{"compound": "GeSiO₄", "space_group": "P321", "system": "P321 ordering, 62% unlike pairs", "method": "MACE-MPA-0 (machine-learned potential)", "total energy with respect to the P63-ordered phase [meV atom⁻¹]": -4.301}